Computed values

When Mg2B2C (C2/m, No. 12) is calculated with r²SCAN (remark: doubtful: the cell and its end members may not have kept one structure), the enthalpy of mixing ΔH_mix from the C2/m end members Mg2C3 and Mg2B3 is -102.5 meV atom⁻¹.